Simulation summary

With PBE+U, we obtain for KMnZr2F11 (P-1) a largest atomic spin magnetic moment of 4.700 Bohr magnetons.

With DFT-PBEsol, we obtain for Hf<sub>2</sub>PbBaO<sub>6</sub> (P4/mmm, tetragonal) (7.5 GPa) an electron effective mass of 0.81 m0.

Calculations on K4SrSe2F2 (P4/mmm) with PBE+D3(BJ) yield a harmonic average of the effective mass of holes over crystal directions of 2.347 m0.

With DFT-PBEsol, we obtain for V<sub>2</sub>SrC<sub>2</sub> (P4mm, tetragonal) (ISPIN = 1) a density of states N(E) averaged over approximately E<sub>F</sub> ± 0.4 eV of 0.735 states/eV per atom.

With SevenNet-l3i5 (machine-learned potential), we obtain for Nd3Tl (Pm-3m) a ΔH<sub>f</sub> of -0.22 eV per atom.

Calculations on SnSi11 (P-4m2) with GFN1-xTB (tight binding) yield an atomic volume of 22.7 Å3/atom.

Calculations on SnBaCSe (R3m, rhombohedral) (2 GPa) with PET-OMat-S (machine-learned potential) yield an atomic volume of 30.5 Å3/atom.

With DFT-PBEsol, we obtain for VNb<sub>2</sub>HfO<sub>8</sub> (Cmmm, orthorhombic) (uniaxial [001] strain of -0.8%) an atomic volume of 11.4 Å3/atom.

With DFT-PBE, we obtain for SnAl<sub>3</sub> (P6<sub>3</sub>/mmc, hexagonal) (fixed Ti<sub>3</sub>Sn cell) a density of states N(E) averaged over approximately E<sub>F</sub> ± 0.2 eV of 0.441 states/eV per atom.

With PET-OMAD-S+D3(BJ) (machine-learned potential), we obtain for ordered W<sub>0.5</sub>Mo<sub>0.5</sub>SSe (P-6m2, hexagonal) (-0.5% isotropic strain within the (0001) plane) a strain energy per atom of 0.755 meV atom⁻¹ and a mean in-plane stress σ<sub>∥</sub> (positive = tensile) of -1.399 GPa.

With EAM (force field), we obtain for Al<sub>3</sub>Co (Pm-3m, cubic) (uniaxial [111] strain of -2.4%) (remark: without LO-TO splitting) a highest Γ-point phonon frequency of 396 cm⁻¹.

With PBEsol+D3(BJ)-ATM, we obtain for ordered SnSe<sub>0.75</sub>S<sub>1.25</sub> (Cm, monoclinic) (remark: doubtful) a harmonic average of the effective mass of holes over crystal directions of 0.582 m0.

Calculations on Ge13Si3 (Cm) with DFT-PBE yield an atomic volume of 23.2 Å3/atom.

With DFT-PBEsol, we obtain for NbHfNO<sub>3</sub> (P2<sub>1</sub>, monoclinic) (-0.5% isotropic strain within the (001) plane) a strain energy per atom of 0.903 meV atom⁻¹ and a mean in-plane stress σ<sub>∥</sub> (positive = tensile) of -2.334 GPa.

Calculations on MoW<sub>2</sub>Si<sub>6</sub> (C2/m, monoclinic) with SCAN yield a density of states N(E) averaged over approximately E<sub>F</sub> ± 0.2 eV of 0.069 states/eV per atom.

Calculations on MnBaGe<sub>2</sub> (I4/mmm, tetragonal) with DFT-PBE (remark: doubtful: it includes the strain energy of another functional's geometry) yield a ΔH<sub>f</sub> of -0.21 eV per atom.